Measurements on Bi2Te3 (R-3m) find an ionisation energy of 5.3 eV (photoemission threshold). Calculations on a sheet of bismuth telluride (space group #166) (number of layers: 1) with DFT (LDA) yield an E_vac − E_VBM of 5.52 eV.
With DFT-r2SCAN, we obtain for the S_Sb defect in half-Heusler magnesium silver antimonide (substituted fraction x = 1/8) a unit-cell edge length a of 6.482 Å, an average bond length at the dopant site (4 nearest neighbors) of 2.800 Å and a per-atom volume change ΔV/V_0 of -1.135 %.
With optB88-vdW, we obtain for tantalum digermanide (space group #180) an average DOS within approximately ±0.2 eV of the Fermi level of 0.374 states/eV per atom.
Calculations on a sheet of CdI2-type hafnium diselenide (number of layers: 1) with DFT-PBE yield an E_vac − E_CBM of 4.93 eV.
Calculations on pyrite-type platinum dibismuthide(001) (space group #205) (slab thickness = 10.1 Å) with DFT-PBEsol yield an avg. NN distance r_NN of 2.721 Å, a film thickness measured between the outermost atomic centers of 8.200 Å and a min. internuclear distance of 2.712 Å.
Calculations on ordered PbS0.8Te0.2(11-20) (space group #166) (slab thickness = 8.6 Å) with DFT-PBE yield a surface energy σ of 0.22 J m⁻².
Experimentally, Ga2O3 (C2/m) has an electron affinity of 4 eV. With DFT-PBEsol, we obtain for the (0001) surface of alpha-Ga2O3 (space group R-3c) (6.7 Å film) an E_vac − E_CBM of 4.09 eV.
With PBE+D3, we obtain for the Li_i× defect in magnesium oxide (space group #166) (Mg-rich chemical potentials, 32 atoms per supercell, biaxial ε_∥ = -2.4% in (111)) (remark: doubtful: it includes the strain energy of another functional's geometry) an energy of formation of 5.33 eV.
With DFT (LDA), we obtain for a sheet of Be2PI (space group #160) (3 ML) (remark: doubtful) an E_vac − E_VBM of 5.34 eV.
Calculations on a sheet of AlInS3 (space group #8) (number of layers: 1) with HSE06@PBE (remark: doubtful) yield an E_vac − E_VBM of 7.08 eV.
With DFT-r2SCAN, we obtain for copper germanium selenide(010) (space group #9) (slab thickness = 17.9 Å) an E_vac − E_VBM of 4.90 eV.
Calculations on the Bi_Se defect in Mg3Li2As2Se (space group #123) (substituted fraction x = 1/4) with DFT-PBEsol (remark: doubtful) yield an average DOS within approximately ±0.4 eV of the Fermi level of 0.300 states/eV per atom.